Computed values

crystal; space group; functional; volume [Å³ per atom]
ZrPt2Se3Te3; Cm; r²SCAN+D3(BJ); 24